At the VASP (PBE) level, B-containing Si(001) at +3% strain in equilibrium with a reservoir of As at Δμ = 0 eV shows a chemical potential Δμ at clearing of -0.829 eV, a distance to the nearest phase boundary of 0.76 eV and an energy of segregation of 0.288 eV.